First-principles data

Task: estimate the HSE result for a Te interstitial (Te_{i}) in monoclinic Bi2TeO6 (P21/c) (remark: further charges may be stable).
Answer: transition level ε(0/2-) measured from the VBM 3.52 eV and transition level ε(0/2-) measured down from the CBM 1.40 eV